Relaxed structures from a DFT study of CH3CH(CH3)N adsorbed on Al/Cu-terminated θ-CuAl2(101)

They can include metastable forms and reference structures, such as a clean host or a free molecule. Learned potentials proposed many of the starting structures, and made any amorphous part.

A slab (Al48C3Cu24H7N), relaxed in rev-vdW-DF2 with the first 30 atoms held:
83
Lattice="12.0884 0 0 -3.0221 11.6434 0 0 0 22.5" pbc="T T F"
Al 3.979 2.763 6
Al 10.023 2.763 6
Al 0.957 6.644 6
Al 7.001 6.644 6
Al -2.065 10.525 6
Al 3.979 10.525 6
Cu 0 1.254 6.348
Cu 6.044 1.254 6.348
Cu 3.022 5.135 6.348
Cu 9.066 5.135 6.348
Cu 0 9.016 6.348
Cu 6.044 9.016 6.348
Al 0.957 3.626 6.696
Al 7.001 3.626 6.696
Al 3.979 7.507 6.696
Al 10.023 7.507 6.696
Al 0.957 11.388 6.696
Al 7.001 11.388 6.696
Al 2.065 1.235 7.896
Al 8.11 1.235 7.896
Al -0.957 5.116 7.896
Al 5.088 5.116 7.896
Al 2.065 8.997 7.896
Al 8.11 8.997 7.896
Cu 3.022 3.607 8.244
Cu 9.066 3.607 8.244
Cu 0 7.488 8.244
Cu 6.044 7.488 8.244
Cu 3.022 11.369 8.244
Cu 9.066 11.369 8.244
Al 5.059 2.072 8.618
Al 11.121 2.082 8.595
Al 2.052 5.967 8.582
Al 8.101 5.968 8.592
Al -0.978 9.852 8.59
Al 5.084 9.85 8.591
Al 7.001 3.567 9.739
Al 3.989 7.44 9.748
Al 10.039 7.452 9.747
Al 0.967 3.578 9.753
Al 0.957 11.325 9.767
Al 7.007 11.34 9.797
Cu 9.067 2.04 10.128
Cu -0.003 5.932 10.139
Cu 6.042 5.916 10.143
Cu 3.01 9.809 10.136
Cu 2.968 2.041 10.172
Cu 9.052 9.811 10.152
Al 7.014 0.525 10.518
Al 4.017 4.364 10.513
Al 10.057 4.362 10.485
Al 7.03 8.233 10.48
Al 0.968 8.267 10.499
Al 0.779 0.552 10.614
Al 2.062 5.891 11.629
Al 5.054 9.717 11.603
Al -1.002 9.769 11.628
Al 5.085 2.017 11.696
Al 8.064 5.869 11.684
Cu 3.016 0.44 12.034
Al 10.898 2.169 12.009
Cu 0.07 4.367 12.032
Cu 3.045 8.199 12.027
Cu 9.103 8.158 12.02
Cu 9.031 0.335 12.081
Cu 6.083 4.307 12.05
Al 8.09 2.966 12.307
Al -1.326 6.413 12.336
Al 4.71 6.416 12.34
Al 1.656 10.292 12.342
Al 1.607 2.52 12.369
Al 7.685 10.181 12.363
N 9.418 2.015 13.229
C 9.532 1.858 14.698
H 8.091 0.23 14.803
H 10.389 1.184 14.896
H 10.723 3.67 14.937
H 7.396 1.848 15.094
H 8.972 3.902 15.18
C 8.277 1.207 15.276
C 9.814 3.209 15.354
H 8.37 1.058 16.362
H 9.944 3.1 16.442

A slab (Al48C3Cu24H7N), relaxed in rev-vdW-DF2 with the first 30 atoms held:
83
Lattice="12.0884 0 0 -3.0221 11.6434 0 0 0 22.5" pbc="T T F"
Al 3.979 2.763 6
Al 10.023 2.763 6
Al 0.957 6.644 6
Al 7.001 6.644 6
Al -2.065 10.525 6
Al 3.979 10.525 6
Cu 0 1.254 6.348
Cu 6.044 1.254 6.348
Cu 3.022 5.135 6.348
Cu 9.066 5.135 6.348
Cu 0 9.016 6.348
Cu 6.044 9.016 6.348
Al 0.957 3.626 6.696
Al 7.001 3.626 6.696
Al 3.979 7.507 6.696
Al 10.023 7.507 6.696
Al 0.957 11.388 6.696
Al 7.001 11.388 6.696
Al 2.065 1.235 7.896
Al 8.11 1.235 7.896
Al -0.957 5.116 7.896
Al 5.088 5.116 7.896
Al 2.065 8.997 7.896
Al 8.11 8.997 7.896
Cu 3.022 3.607 8.244
Cu 9.066 3.607 8.244
Cu 0 7.488 8.244
Cu 6.044 7.488 8.244
Cu 3.022 11.369 8.244
Cu 9.066 11.369 8.244
Al 5.074 2.086 8.582
Al 11.123 2.088 8.591
Al 2.044 5.971 8.59
Al 8.106 5.969 8.591
Al -0.966 9.845 8.595
Al 5.059 9.834 8.618
Al 0.973 3.571 9.748
Al 7.012 3.559 9.748
Al 7.001 11.33 9.738
Al 3.979 7.444 9.768
Al 10.03 7.459 9.797
Al 0.968 11.34 9.754
Cu 9.064 2.035 10.143
Cu 3.019 2.051 10.138
Cu 6.032 5.928 10.136
Cu 9.067 9.802 10.127
Cu -0.014 5.93 10.151
Cu 2.969 9.803 10.172
Al 0.991 0.481 10.485
Al 7.039 0.482 10.514
Al 3.991 4.386 10.499
Al 10.053 4.351 10.48
Al 7.016 8.287 10.518
Al 0.78 8.314 10.613
Al 5.084 2.01 11.629
Al 8.077 5.836 11.602
Al 2.021 5.888 11.628
Al 11.086 1.988 11.683
Al 5.086 9.78 11.695
Cu 3.092 0.485 12.032
Cu 0.037 4.277 12.02
Cu 6.068 4.319 12.027
Cu 3.017 8.202 12.034
Al -1.187 9.929 12.006
Cu 9.106 0.425 12.051
Cu 9.034 8.097 12.08
Al 1.696 2.531 12.336
Al 7.733 2.535 12.339
Al 4.679 6.411 12.342
Al 8.09 10.725 12.305
Al -1.38 6.3 12.362
Al 1.609 10.282 12.369
N 9.421 9.777 13.226
C 9.537 9.621 14.695
H 8.137 7.957 14.802
H -1.678 8.966 14.893
H -1.405 11.461 14.932
H 7.401 9.558 15.089
H 11.952 0.006 15.188
C 8.298 8.94 15.273
C -2.299 10.977 15.354
H 8.394 8.795 16.359
H -2.157 10.867 16.44

A slab (Al48C3Cu24H7N), relaxed in rev-vdW-DF2 with the first 30 atoms held:
83
Lattice="12.0884 0 0 -3.0221 11.6434 0 0 0 22.5" pbc="T T F"
Al 3.979 2.763 6
Al 10.023 2.763 6
Al 0.957 6.644 6
Al 7.001 6.644 6
Al -2.065 10.525 6
Al 3.979 10.525 6
Cu 0 1.254 6.348
Cu 6.044 1.254 6.348
Cu 3.022 5.135 6.348
Cu 9.066 5.135 6.348
Cu 0 9.016 6.348
Cu 6.044 9.016 6.348
Al 0.957 3.626 6.696
Al 7.001 3.626 6.696
Al 3.979 7.507 6.696
Al 10.023 7.507 6.696
Al 0.957 11.388 6.696
Al 7.001 11.388 6.696
Al 2.065 1.235 7.896
Al 8.11 1.235 7.896
Al -0.957 5.116 7.896
Al 5.088 5.116 7.896
Al 2.065 8.997 7.896
Al 8.11 8.997 7.896
Cu 3.022 3.607 8.244
Cu 9.066 3.607 8.244
Cu 0 7.488 8.244
Cu 6.044 7.488 8.244
Cu 3.022 11.369 8.244
Cu 9.066 11.369 8.244
Al 5.079 2.089 8.591
Al 11.118 2.087 8.581
Al 2.065 5.971 8.594
Al 8.088 5.971 8.59
Al -0.985 9.833 8.616
Al 5.078 9.843 8.595
Al 0.967 3.56 9.748
Al 0.956 11.332 9.731
Al 7.011 11.343 9.75
Al 7.019 3.57 9.751
Al 10.023 7.443 9.767
Al 3.987 7.463 9.807
Cu 3.018 2.033 10.142
Cu 9.063 2.052 10.139
Cu -0.01 5.929 10.138
Cu 3.028 9.799 10.13
Cu 6.029 5.929 10.151
Cu 9.014 9.802 10.168
Al 0.993 0.482 10.512
Al 7.036 0.482 10.481
Al 4.005 4.346 10.474
Al 10.034 4.387 10.499
Al 0.98 8.285 10.522
Al 6.813 8.319 10.624
Al 11.126 2.009 11.63
Al 2.03 5.836 11.609
Al 8.063 5.89 11.627
Al 5.038 1.983 11.683
Al -0.959 9.777 11.691
Cu 3.058 0.424 12.047
Cu 9.134 0.487 12.033
Cu 0.022 4.317 12.027
Cu 6.082 4.271 12.019
Cu 9.057 8.203 12.033
Al 4.851 9.945 12.027
Cu 2.995 8.099 12.109
Al 1.686 2.533 12.338
Al 7.731 2.517 12.345
Al 4.646 6.273 12.347
Al -1.369 6.411 12.342
Al 2.037 10.717 12.285
Al 7.667 10.299 12.356
N 3.366 9.804 13.244
C 3.425 9.753 14.728
H 5.575 9.381 14.82
H 4.565 7.911 14.909
H 1.985 8.148 14.956
H 1.256 9.776 14.976
H 3.535 10.798 15.083
C 4.636 8.966 15.221
C 2.128 9.185 15.302
H 4.697 8.995 16.319
H 2.147 9.187 16.402

A slab (Al48C3Cu24H7N), relaxed in rev-vdW-DF2 with the first 30 atoms held:
83
Lattice="12.0884 0 0 -3.0221 11.6434 0 0 0 22.5" pbc="T T F"
Al 3.979 2.763 6
Al 10.023 2.763 6
Al 0.957 6.644 6
Al 7.001 6.644 6
Al -2.065 10.525 6
Al 3.979 10.525 6
Cu 0 1.254 6.348
Cu 6.044 1.254 6.348
Cu 3.022 5.135 6.348
Cu 9.066 5.135 6.348
Cu 0 9.016 6.348
Cu 6.044 9.016 6.348
Al 0.957 3.626 6.696
Al 7.001 3.626 6.696
Al 3.979 7.507 6.696
Al 10.023 7.507 6.696
Al 0.957 11.388 6.696
Al 7.001 11.388 6.696
Al 2.065 1.235 7.896
Al 8.11 1.235 7.896
Al -0.957 5.116 7.896
Al 5.088 5.116 7.896
Al 2.065 8.997 7.896
Al 8.11 8.997 7.896
Cu 3.022 3.607 8.244
Cu 9.066 3.607 8.244
Cu 0 7.488 8.244
Cu 6.044 7.488 8.244
Cu 3.022 11.369 8.244
Cu 9.066 11.369 8.244
Al 5.077 2.088 8.591
Al 11.118 2.087 8.581
Al 2.063 5.97 8.594
Al 8.088 5.971 8.59
Al -0.986 9.833 8.617
Al 5.077 9.843 8.595
Al 0.966 3.56 9.747
Al 7.017 3.571 9.747
Al 0.956 11.332 9.732
Al 10.023 7.444 9.767
Al 3.985 7.463 9.804
Al 7.011 11.342 9.75
Cu 3.016 2.034 10.142
Cu 9.063 2.05 10.138
Cu -0.011 5.929 10.138
Cu 3.028 9.799 10.132
Cu 6.029 5.93 10.15
Cu 9.013 9.802 10.17
Al 0.992 0.481 10.513
Al 7.036 0.478 10.486
Al 4.001 4.348 10.474
Al 10.033 4.386 10.498
Al 0.978 8.286 10.521
Al 6.809 8.32 10.624
Al 11.125 2.008 11.631
Al 2.028 5.837 11.612
Al 8.061 5.888 11.627
Al 5.04 1.984 11.675
Al -0.958 9.778 11.695
Cu 3.058 0.426 12.047
Cu 9.133 0.487 12.034
Cu 0.02 4.316 12.026
Cu 6.079 4.272 12.018
Cu 9.055 8.202 12.033
Al 4.843 9.944 12.041
Cu 2.994 8.1 12.106
Al 1.685 2.534 12.338
Al 7.737 2.529 12.335
Al 4.647 6.276 12.342
Al -1.372 6.408 12.34
Al 2.03 10.71 12.29
Al 7.661 10.295 12.359
N 3.353 9.794 13.254
C 3.405 9.732 14.741
H 4.574 7.893 14.834
H 5.546 9.39 14.91
H 7.367 0.034 14.977
H 5.585 0.091 14.993
H 2.482 9.233 15.095
C 4.6 8.92 15.23
C 3.439 11.149 15.318
H 4.607 8.862 16.329
H 3.443 11.126 16.418
